Simulation summary

Q: What does HSE06 give for a random mixed crystal of HgZnTe (Hg fraction 0.886) [F-43m]?
A: The theoretical band gap is 0.16 eV.